Calculated properties

rhombohedral ThYS<sub>2</sub> (space group No. 166), wavelength: 633, thickness: 10 by PBEsol, from the optical spectrum -> plasma energy of the free electrons 5.96 eV